First-principles data

According to PBE, a neutral molybdenum vacancy (V(Mo)) in trigonal MoWS3Se [P3m1, no. 156] (24 atoms/cell) (remark: doubtful: the moment doesn't fit the electron count, so bands are partly filled on this k-mesh) has a calculated electronic gap between occupied and empty levels of 0.000 eV.

According to LDA, a carbon dopant on a phosphorus site (C(P)) in trigonal Ga3PAs2 [P3m1, no. 156] (+0.5% biaxial strain in the (0001) plane (cubic {111}), 1 in 4 substituted) has a calculated electronic gap between occupied and empty levels of 0.000 eV.

At the optB86b-vdW level, 4H-Ge (with -3% equibiaxial strain applied parallel to (0001)) shows a calculated electronic gap between occupied and empty levels of 0.000 eV.

At the PBE level, Sb substituting for As in In4P3As [R3m] (1 in 4) shows a calculated electronic gap between occupied and empty levels of 0.000 eV.

According to PBE, a neutral aluminum vacancy (V(Al)) in orthorhombic AlGaIn2As4 [Pmm2, no. 25] (32 atoms/cell) (remark: doubtful: the moment doesn't fit the electron count, so bands are partly filled on this k-mesh) has a calculated electronic gap between occupied and empty levels of 0.000 eV.

According to LDA, a neutral manganese vacancy (V(Mn)) in trigonal MnSc2GeTe5 [P3m1, no. 156] (36 atoms/cell) (remark: doubtful: the moment doesn't fit the electron count, so bands are partly filled on this k-mesh) has a calculated electronic gap between occupied and empty levels of 0.000 eV.

At the PBEsol level, Bi substituting for Mo in 2H-MoS2 [P63/mmc] (1 in 8) shows a calculated electronic gap between occupied and empty levels of 0.000 eV.

According to PBE, monoclinic Pb7SbS8 [Cm, no. 8] (two dopants in close proximity) has a calculated electronic gap between occupied and empty levels of 0.000 eV.

At the HSE06 level, a neutral oxygen vacancy (V(O)) (site 4 of 8) in monoclinic ZrHfSi2O8 [Pm, no. 6] (24 atoms/cell) shows a calculated electronic gap between occupied and empty levels of 2.748 eV.

According to PBE, a neutral tellurium vacancy (V(Te)) in tetragonal ReSTe [I-4m2, no. 119] (24 atoms/cell) has a calculated electronic gap between occupied and empty levels of 0.000 eV.

At the PBE level, rhombohedral SnSi3 [R3m, no. 160] shows a calculated electronic gap between occupied and empty levels of 0.189 eV.

According to PW91, a neutral N interstitial in In3AlN4 [P3m1] (32-atom cell) has a calculated electronic gap between occupied and empty levels of 0.000 eV.

At the PBE level, a mercury dopant on a gallium site (Hg(Ga)) (site 2 of 2) in rhombohedral Ga2In2As3Sb [R3m, no. 160] (1 of 8 replaced) (remark: doubtful) shows a calculated electronic gap between occupied and empty levels of 0.000 eV.

At the PBEsol level, a germanium dopant on a boron site (Ge(B)) in tetragonal In2BPAs2 [I-4m2, no. 119] (1 of 5 replaced) shows a calculated electronic gap between occupied and empty levels of 0.000 eV.

At the rev-vdW-DF2 level, a neutral sulfur vacancy (V(S)) (site 2 of 5) in trigonal Hf3S5Se [P3m1, no. 156] (36 atoms/cell) (remark: doubtful: the moment doesn't fit the electron count, so bands are partly filled on this k-mesh) shows a calculated electronic gap between occupied and empty levels of 0.000 eV.

According to r²SCAN+D3(BJ), an arsenic dopant on a selenium site (As(Se)) (site 1 of 2) in trigonal Ga3InTe2Se2 [P3m1, no. 156] (25% As doping) has a calculated electronic gap between occupied and empty levels of 0.000 eV.

At the PBEsol level, a neutral Sc vacancy in ScInN2 [P3m1] (under -2% of biaxial strain in the (0001) plane, 36-atom cell) shows a calculated electronic gap between occupied and empty levels of 0.208 eV.

According to PBE, an arsenic dopant on a germanium site (As(Ge)) (site 5 of 7) in monoclinic Sn3Si4Ge7 [Cm, no. 8] (7.14% As doping) has a calculated electronic gap between occupied and empty levels of 0.000 eV.

According to LDA, a niobium dopant on a molybdenum site (Nb(Mo)) (next to 6 Te) in trigonal Mo2STe3 [P-3m1, no. 164] (1 of 12 replaced) has a calculated electronic gap between occupied and empty levels of 0.000 eV.

At the r2SCAN level, a cobalt dopant on a silicon site (Co(Si)) (next to 4 Si) in tetragonal GeSi3 [P-4m2, no. 115] (1 of 24 replaced) shows a calculated electronic gap between occupied and empty levels of 0.000 eV.

According to PBE0@PBE, a phosphorus dopant on an oxygen site (P(O)) in stishovite (SiO2) (1 of 16 replaced) has a calculated electronic gap between occupied and empty levels of 2.896 eV, a M_tot per cell of 1 μB and a maximum local spin moment of 0.344 μB.

At the PBEsol0 level, a neutral oxygen vacancy (V(O)) (site 3 of 4) in monoclinic CuCdMg4O6 [P2/m, no. 10] (24 atoms/cell) (remark: doubtful) shows a calculated electronic gap between occupied and empty levels of 0.000 eV, a M_tot per cell of 0.500 μB and a maximum local spin moment of 0.209 μB.

According to PBE, a platinum dopant on a copper site (Pt(Cu)) in rhombohedral AlCuSSe [R3m, no. 160] (14.3% Pt doping) has a calculated electronic gap between occupied and empty levels of 0.000 eV.

According to vdW-DF-cx, Zn substituting for Ga (site 2 of 2) in MgGa2GeN4 [I-4] (1 in 10) has a calculated electronic gap between occupied and empty levels of 0.000 eV.

According to HSE06@PBE, an oxygen dopant on a nitrogen site (O(N)) (site 2 of 2) in triclinic B3C6PN2 [P1, no. 1] (1 of 8 replaced) has a calculated electronic gap between occupied and empty levels of 1.224 eV, a M_tot per cell of 1 μB and a maximum local spin moment of 0.200 μB.

According to RPBE, a germanium dopant on an aluminum site (Ge(Al)) (site 3 of 3) in rhombohedral Al3In2As5 [R3m, no. 160] (16.7% Ge doping) has a calculated electronic gap between occupied and empty levels of 0.000 eV.

At the LAK level, Cd2HgS2Te [P3m1] shows a calculated electronic gap between occupied and empty levels of 0.000 eV.

According to HSE06@PBE, a fluorine dopant on an oxygen site (F(O)) in tetragonal SnSiO4 [I-4, no. 82] (12.5% F doping) has a calculated electronic gap between occupied and empty levels of 1.442 eV, a M_tot per cell of 1 μB and a maximum local spin moment of 0.271 μB.

According to r2SCAN, In substituting for Sn in SnGe3 [P-6m2] (12.5% In) has a calculated electronic gap between occupied and empty levels of 0.000 eV.

According to PW91, Zn substituting for In (site 1 of 3) in In3Ga2AlN6 [P3m1] (16.7% Zn) has a calculated electronic gap between occupied and empty levels of 0.000 eV.

At the LDA level, Si substituting for Sb in GaAlSbBi [R3m] (1 in 7) shows a calculated electronic gap between occupied and empty levels of 0.000 eV.

According to LDA, Se substituting for Te in ZrSiTe [P4/nmm] (1 in 16) has a calculated electronic gap between occupied and empty levels of 0.029 eV.